Simulation summary

Task: estimate the r²SCAN+rVV10 result for a BaTiO3(001) slab in the tetragonal P4mm phase between two O-terminated IrO2(110) contacts held at equal potential (11 cation planes thick, ending in TiO2, rutile IrO2 strained to fit the film, abrupt single-domain model, polarity named as it started, at the interface that the polarization points away from) (remark: not checked against measurements; the film didn't stay uniform, so its phase and any polarization are only the starting ones).
Answer: areal density of contacts from the film's Ti to the electrode's O 5.1 per nm², shortest length of contacts from the film's Ti to the electrode's O 1.88 Å, mean length of contacts from the film's Ti to the electrode's O 2.06 Å, areal density of contacts from the film's O to the electrode's Ir 5.1 per nm², shortest length of contacts from the film's O to the electrode's Ir 1.98 Å and mean length of contacts from the film's O to the electrode's Ir 2.00 Å